DFT results

With r2SCAN+rVV10, we obtain for the etch step (*O)SiF3 + FNO(g) → *ONO + SiF4(g) (FNO breaking the last Si-O back bond; once the site has reacted with 1 HF) on F/SiO<sub>2</sub>(0001) (α-quartz, F coverage 9.7 nm⁻²) (1.44 nm² surface cell) an equilibrium length of the product's new O-N bond of 1.63 Å.